First-principles data

Q: What does LDA give for Ga₂AlBN₄ (space group P4̄2m) (under biaxial strain of -0.75% in the (001) plane)?
A: The theoretical band gap is 2.97 eV.

Task: estimate the HSE06 result for TaNbAg (space group P4/nmm).
Answer: theoretical band gap 0.00 eV

Q: What does HSE06 give for GdScCu2O2Te2 (space group P4mm)?
A: The theoretical band gap is 1.16 eV.

Task: estimate the HISS+SOC result for ordered CsK₀.₅Rb₀.₅AuP (space group Pm).
Answer: theoretical band gap 1.45 eV

Q: What does HSE06 give for Cd₃TeS₂ (space group C2)?
A: The theoretical band gap is 1.38 eV.

Task: estimate the HSE12 result for SrGa2S2Se2 (space group Cccm).
Answer: theoretical band gap 3.59 eV

Task: estimate the DD-RSH-CAM result for Cs₃AuCl₂ (space group I4/mmm).
Answer: theoretical band gap 4.54 eV

Task: estimate the r²SCAN+rVV10 result for InGaScP₃ (space group P6₃mc).
Answer: theoretical band gap 1.17 eV

Q: What does HSE06 give for CaZn₂SeO₆ (space group R3)?
A: The theoretical band gap is 3.66 eV.

Task: estimate the HSE06 result for KAlSiO₄ (space group I4̄) (under biaxial strain of +3.6% in the (110) plane).
Answer: theoretical band gap 6.12 eV

Q: What does HSE06 give for NaMgP (space group P4/nmm)?
A: The theoretical band gap is 2.48 eV.

Q: What does SCAN0 give for Mg₂ZnI₆ (space group C2/m) (lattice parameters set to Mg₂CdI₆ values)?
A: The theoretical band gap is 4.41 eV.

Q: What does PBEsol0 give for ordered In₀.₅Al₀.₅P₀.₅Sb₀.₅ (space group R3m) (under uniaxial strain of +1.2% in the [11̄00] direction)?
A: The theoretical band gap is 0.71 eV.

Q: What does HSEsol give for CaNb₂O₆ (calcium metaniobate) (space group C2/m) (under biaxial strain of +0.5% in the (001) plane)?
A: The theoretical band gap is 5.30 eV.

Task: estimate the HISS result for Ti₂V₃C₄ (space group C2/m).
Answer: theoretical band gap 0.00 eV

Q: What does rVV10 give for MoSbBi (space group I4/mmm) (under biaxial strain of +1.5% in the (001) plane)?
A: The theoretical band gap is 0.00 eV.

Task: estimate the HSE06 result for TiNbMoAl (space group P4mm) (applied [001]–[110] shear of +3.6%).
Answer: theoretical band gap 0.00 eV

Task: estimate the HSE06 result for K₂SrSnS₄ (space group I4̄2m).
Answer: theoretical band gap 3.47 eV

Q: What does AM05 give for La₂PtAl (space group Amm2)?
A: The theoretical band gap is 0.00 eV.

Task: estimate the r²SCAN+rVV10 result for AgIn₂NiBi₂ (space group F222).
Answer: theoretical band gap 0.00 eV

Task: estimate the HSE06 result for Hf₂NbAlC₄ (space group Pmmm) (lattice parameters set to Hf₂ZrAlC₄ values).
Answer: theoretical band gap 0.00 eV

Q: What does HSE06 give for TiCrSn₂O₈ (space group Immm)?
A: The theoretical band gap is 1.96 eV.

Q: What does HSE06 give for HfZrMoAu (space group F-43m)?
A: The theoretical band gap is 0.00 eV.

Task: estimate the r²SCAN result for MgSnP₂O₈ (space group C2/m).
Answer: theoretical band gap 3.78 eV

Q: What does rev-vdW-DF2 give for Zr₃AgZn₂ (space group P4/mmm) (under biaxial strain of -0.8% in the (001) plane)?
A: The theoretical band gap is 0.00 eV.

Q: What does r²SCAN+rVV10 give for Ag3AuSn (space group Cm)?
A: The theoretical band gap is 0.00 eV.

Task: estimate the LDA result for ZrNiSi (space group P6₃mc).
Answer: theoretical band gap 0.00 eV

Q: What does sX-LDA give for ScPtLi₂ (space group P4/mmm) (at p = 10 GPa)?
A: The theoretical band gap is 0.00 eV.

Q: What does HSE06 give for BaNi₃Ag₂ (space group P6/mmm) (lattice parameters set to BaPt₃Ag₂ values)?
A: The theoretical band gap is 0.00 eV.

Task: estimate the r²SCAN result for ordered In₀.₂Al₀.₈P₀.₄Sb₀.₆ (space group Cm).
Answer: theoretical band gap 1.02 eV

Task: estimate the LDA result for ordered Ta₀.₅Nb₀.₅Co₂B₂ (space group Cmmm).
Answer: theoretical band gap 0.00 eV

Q: What does SCAN0 give for Li₂MgTiSe₄ (space group P2/m)?
A: The theoretical band gap is 1.63 eV.